Simulation summary

| formula | case | theory | remark | removal energy (at the easiest site found, with any ligands taken from the surface) [eV] |
|---|---|---|---|---|
| Cl-covered Cu(100) at a coverage of 11.8 Cl atoms/nm², starting from the clean surface | removal of one surface atom as CuCl2(g), 1.01 nm² supercell | r2SCAN+rVV10 | not checked against measurements; a rebuilt layer, which a real surface needn't reach; an upper bound | 1.91 |